CrP<sub>4</sub> in #15
functional: PBE+U
m<sub>spin</sub>(Cr): 1.84 Bohr magnetons